oxygen on Pd(111) at -3% strain by the mean of r²SCAN and BEEF-vdW -> adsorption energy of atomic oxygen at 1/4 monolayer coverage -1.18 eV, oxygen adsorption energy for the coverage step from 1/4 to 1/2 ML -0.331 eV, differential O adsorption energy from 1/2 to 1 ML 1.09 eV, ΔΦ at 1/4 ML 0.55 eV, perpendicular O–substrate stretch at θ = 1/4 ML 479 cm⁻¹, ΔE_swap of the top two layers with O adsorbed 0.00 eV per atom
O on Pt(111) under +8% strain by r²SCAN (VASP, four layers) -> adsorption energy of atomic oxygen at 1/4 monolayer coverage -1.81 eV, ΔΦ at 1/4 ML 0.15 eV, perpendicular O–substrate stretch at θ = 1/4 ML 348 cm⁻¹
oxygen on Al(111) at +0.5% strain by BEEF-vdW (VASP) -> adsorption energy of atomic oxygen at 1/4 monolayer coverage -4.14 eV, oxygen adsorption energy for the coverage step from 1/4 to 1/2 ML -4.61 eV, differential O adsorption energy from 1/2 to 1 ML -4.94 eV, ΔΦ at 1/4 ML 0.36 eV, perpendicular O–substrate stretch at θ = 1/4 ML 380 cm⁻¹
O on Hf(0001) under +1% strain by the mean of r²SCAN and BEEF-vdW -> adsorption energy of atomic oxygen at 1/4 monolayer coverage -6.26 eV, oxygen adsorption energy for the coverage step from 1/4 to 1/2 ML -6.09 eV, differential O adsorption energy from 1/2 to 1 ML -5.36 eV, ΔΦ at 1/4 ML -0.29 eV, perpendicular O–substrate stretch at θ = 1/4 ML 439 cm⁻¹, ΔE_swap of the top two layers with O adsorbed 0.00 eV per atom